Calculated properties

When HfSe3TeZr [P3m1] (-1% biaxial strain parallel to (0001)) is calculated with optB88-vdW, the density of states within about 0.2 eV of the Fermi level is 0.185 states/eV per atom.
When Ga2AlAs2Sb [P3m1] is calculated with PBE0, the calculated band gap is 1.05 eV.